| Compound | Space group | Case | Theory | Result |
|---|---|---|---|---|
| Li$_{2}$NiW$_{2}$O$_{8}$ | P$\bar{1}$ | (010) biaxial strain, ε = -1% | GGA-PBE | d$_{max}$ from W to its first coordination shell 2.284 angstrom; strain along the (010) plane normal 0.705 % |
| ordered W$_{0.25}$Mo$_{0.75}$ | P2/m | (001) biaxial strain, ε = -1.5% | GGA-PBEsol | d$_{max}$ from W to its first coordination shell 2.749 angstrom; strain along the (001) plane normal 1.444 % |
| WMoSi4 | Cmmm | - | DFT-LDA | d$_{max}$ from W to its first coordination shell 2.605 angstrom |
| ordered W$_{0.25}$Mo$_{0.75}$S$_{2}$ | Pmm2 | (010) biaxial strain, ε = +2.4% | PBE+D3(BJ) | d$_{max}$ from W to its first coordination shell 2.421 angstrom; strain along the (010) plane normal -0.776 % |
| WMo$_{5}$N$_{6}$ | C2/m | ε_[010] = -1%, uniaxial | GGA-PBEsol | d$_{max}$ from W to its first coordination shell 2.148 angstrom; mean transverse strain ε$_{trans}$ 0.259 % |
| Hf$_{4}$ZrW$_{3}$C$_{8}$ | Cm | (001) biaxial strain, ε = -2.4% | GGA-PBEsol | d$_{max}$ from W to its first coordination shell 2.380 angstrom; strain along the (001) plane normal 1.683 % |
| NbW$_{2}$Mo$_{3}$ | C2/m | (010) biaxial strain, ε = -1.6% | r2SCAN meta-GGA | d$_{max}$ from W to its first coordination shell 2.778 angstrom; strain along the (010) plane normal 1.377 % |
| ordered WGe$_{0.5}$Si$_{1.5}$ | Imma | under 6 GPa pressure | GGA-PBE | d$_{max}$ from W to its first coordination shell 2.693 angstrom; volumetric strain -2.711 % |
| WVC$_{2}$ | Pmm2 | (100) biaxial strain, ε = -1.5% | GGA-PBE | d$_{max}$ from W to its first coordination shell 2.171 angstrom; strain along the (100) plane normal 0.616 % |
| W$_{2}$MoO$_{9}$ | Cmmm | - | GGA-PBEsol | d$_{max}$ from W to its first coordination shell 1.908 angstrom |
| WMo2S6 | Cm | +0.75% uniaxial strain along [010] | PBE+D3(BJ) | d$_{max}$ from W to its first coordination shell 2.409 angstrom; mean transverse strain ε$_{trans}$ -0.162 % |
| Hf$_{2}$WTiO$_{8}$ | Pm | (001) biaxial strain, ε = -1.6% | GGA-PBEsol | d$_{max}$ from W to its first coordination shell 2.040 angstrom; strain along the (001) plane normal 2.029 % |
| ZrW2TiSi4 | Pm | -1.5% biaxial strain in the (001) plane | GGA-PBE | d$_{max}$ from W to its first coordination shell 2.701 angstrom; strain along the (001) plane normal 1.627 % |
| ordered W$_{0.75}$Mo$_{0.25}$Ge$_{0.25}$Si$_{1.75}$ | Imm2 | (001) biaxial strain, ε = -1.2% | GGA-PBEsol | d$_{max}$ from W to its first coordination shell 2.689 angstrom; strain along the (001) plane normal 0.476 % |
| ordered Na$_{0.5}$Li$_{0.5}$WO$_{2}$ | C2/m | ε_[010] = +3%, uniaxial | GGA-PBEsol | d$_{max}$ from W to its first coordination shell 2.160 angstrom; mean transverse strain ε$_{trans}$ -0.697 % |
| WSTe | Pm | ε_[010] = -2%, uniaxial | r²SCAN+D3(BJ) | d$_{max}$ from W to its first coordination shell 2.905 angstrom; mean transverse strain ε$_{trans}$ 0.609 % |
| W2Mo2S3Se5 | Pm | -1.2% biaxial strain in the (001) plane | PBE+D3(BJ) | d$_{max}$ from W to its first coordination shell 2.531 angstrom; strain along the (001) plane normal 0.441 % |
| Ta$_{3}$W$_{2}$C$_{5}$ | Immm | (001) biaxial strain, ε = -0.5% | GGA-PBE | d$_{max}$ from W to its first coordination shell 2.236 angstrom; strain along the (001) plane normal 0.354 % |
| ordered WS$_{1.25}$Te$_{0.75}$ | Pm | under 4 GPa pressure | PBE+D3(BJ) | d$_{max}$ from W to its first coordination shell 2.706 angstrom; volumetric strain -5.961 % |
| W3MoO12 | Pmm2 | -0.8% biaxial strain in the (001) plane | GGA-PBEsol | d$_{max}$ from W to its first coordination shell 1.886 angstrom; strain along the (001) plane normal 0.833 % |
| ordered WSe$_{0.25}$S$_{1.75}$ | Cm | (100) biaxial strain, ε = -2.4% | PBE+D3(BJ) | d$_{max}$ from W to its first coordination shell 2.517 angstrom; strain along the (100) plane normal 0.843 % |
| WMo3Te8 | Imm2 | +1.5% uniaxial strain along [001] | rVV10 | d$_{max}$ from W to its first coordination shell 2.776 angstrom; mean transverse strain ε$_{trans}$ -0.363 % |
| ordered W$_{0.25}$Mo$_{0.75}$O$_{3}$ | Pm | (001) biaxial strain, ε = -2.4% | rVV10 | d$_{max}$ from W to its first coordination shell 2.017 angstrom; strain along the (001) plane normal 4.149 % |
| orthorhombic WMo2ReSe8 | Pmm2 | +1% equibiaxial strain in (010) | PBE+D3(BJ) | d$_{max}$ from W to its first coordination shell 2.535 angstrom; strain along the (010) plane normal -0.525 % |